DFT-LDA run on Cd3S2Te3Zn2 [Imm2] finished: hole mass (harmonic mean over directions) = 0.154 m_e
GGA-PBEsol run on K2Li2SnTe4 [Fmm2] finished: hole mass (harmonic mean over directions) = 0.625 m_e, shear modulus (Hill average) = 10.81 GPa, Young's modulus (Hill average) = 27.13 GPa, Poisson's ratio (Hill average) = 0.255, longitudinal speed of sound in a polycrystal = 2.752 km/s
GGA-PBEsol run on BaGeP2 [I-42d] finished: hole mass (harmonic mean over directions) = 0.343 m_e, shear modulus (Hill average) = 23.53 GPa, Young's modulus (Hill average) = 61.18 GPa, elastic constant C11 = 111.2 GPa, elastic constant C12 = 54.99 GPa, elastic constant C13 = 29.64 GPa
rVV10 run on Cl6Cu2Sn [R-3], 2D slab, number of layers: 2 finished: hole mass (harmonic mean over directions) = 1.938 m_e
r²SCAN run on AuBr2Na [R-3m] (remark: doubtful) finished: hole mass (harmonic mean over directions) = 1.632 m_e
GGA-PBEsol run on InSe6TlZn3 [R3] finished: hole mass (harmonic mean over directions) = 0.154 m_e, shear modulus (Hill average) = 20.61 GPa, Young's modulus (Hill average) = 53.23 GPa, elastic constant C11 = 75.91 GPa, elastic constant C12 = 33.71 GPa, elastic constant C13 = 19.79 GPa
DFT-LDA run on AsNbO4 [P-1], 2D slab, number of layers: 2 finished: hole mass (harmonic mean over directions) = 2.105 m_e
DFT-LDA run on LiSnBr3 [Cmc21] finished: hole mass (harmonic mean over directions) = 2.103 m_e
vdW-DF-cx run on SbScSe3 [P2_1/m] finished: hole mass (harmonic mean over directions) = 0.696 m_e
DFT-LDA run on AgAsO4Zn [I-4] (remark: doubtful) finished: hole mass (harmonic mean over directions) = 2.082 m_e
GGA-PBEsol run on SrSiVBiO8 [P3] (remark: doubtful) finished: hole mass (harmonic mean over directions) = 2.212 m_e
HSE run on BiGaHfPt2Zr [I-4] finished: hole mass (harmonic mean over directions) = 0.380 m_e, energy of mixing from Zr2Pt2GaBi and Hf2Pt2GaBi in the I-42d structure = -0.406 meV/atom
DFT-LDA run on C6N6NaPtRb [P312] (remark: doubtful) finished: hole mass (harmonic mean over directions) = 3.809 m_e
DFT-LDA run on As3PS2Te4 [Cm] (remark: doubtful) finished: hole mass (harmonic mean over directions) = 0.215 m_e
mBEEF run on HI2Sc [R3m] finished: hole mass (harmonic mean over directions) = 1.296 m_e
GGA-PBEsol run on MgCd2ZnTeS3 [Cm] finished: hole mass (harmonic mean over directions) = 0.313 m_e, energy of mixing from MgCd2ZnTe4 and MgCd2ZnS4 in the P-42m structure = 36.26 meV/atom
optB88-vdW run on Ga4In2S3Se2Te [Cm] finished: hole mass (harmonic mean over directions) = 0.844 m_e
GGA-PBEsol run on CsNa2S3SeTa [Cm] finished: hole mass (harmonic mean over directions) = 1.310 m_e, shear modulus (Hill average) = 7.21 GPa, Young's modulus (Hill average) = 19.25 GPa, highest zone-centre vibration of the computed cell = 424.2 cm⁻¹, energy of mixing from CsNa2TaS4 and CsNa2TaSe4 in the I-42m structure = -1.332 meV/atom, Poisson's ratio (Hill average) = 0.335
mBEEF run on BaMgS2 [Pmmn] finished: hole mass (harmonic mean over directions) = 0.700 m_e
HISS run on trisodium antimonate [P4_122] (remark: doubtful) finished: hole mass (harmonic mean over directions) = 7.731 m_e
optB88-vdW run on MoSSe [R3m] finished: hole mass (harmonic mean over directions) = 0.916 m_e
rVV10 run on aluminum trichloride [R-3], 2D slab, number of layers: 2 (remark: doubtful) finished: hole mass (harmonic mean over directions) = 2.089 m_e
GGA-PBEsol run on Al3GaInSb5 [Cm] finished: hole mass (harmonic mean over directions) = 0.119 m_e, shear modulus (Hill average) = 27.35 GPa, Young's modulus (Hill average) = 69.60 GPa, Poisson's ratio (Hill average) = 0.273, Vickers hardness (empirical estimate) = 4.129 GPa
LDA+U run on F5NiY [C2/c] (remark: not the ground state; doubtful) finished: hole mass (harmonic mean over directions) = 6.668 m_e
GGA-PBEsol run on HgAlGaSe2 [C2/m] finished: hole mass (harmonic mean over directions) = 0.321 m_e, shear modulus (Hill average) = 10.11 GPa, Young's modulus (Hill average) = 25.98 GPa, highest zone-centre vibration of the computed cell = 394.9 cm⁻¹, energy of mixing from HgGa2Se2 and HgAl2Se2 in the C2/m structure = -12.64 meV/atom, Poisson's ratio (Hill average) = 0.285
r2SCAN+D3(BJ) run on In2Po5 [C2/m] finished: hole mass (harmonic mean over directions) = 0.441 m_e
GGA-PBEsol run on OPYZn [C2/m] finished: hole mass (harmonic mean over directions) = 0.341 m_e
r²SCAN run on CdZn2Se2Te [P3m1] finished: hole mass (harmonic mean over directions) = 0.250 m_e
r²SCAN run on S5SeSn2Zr [Cm], 2D slab, 1-layer-thick film finished: hole mass (harmonic mean over directions) = 0.301 m_e
r2SCAN+D3(BJ) run on Al2TeSe4 [I4/m] finished: hole mass (harmonic mean over directions) = 0.922 m_e
r2SCAN+D3(BJ) run on HfPtS8TiZr [P2/m] finished: hole mass (harmonic mean over directions) = 0.838 m_e, median energy of the optical transitions = 3.260 eV
HLE17 run on AlCu2InTe4 [I-42m] finished: hole mass (harmonic mean over directions) = 0.277 m_e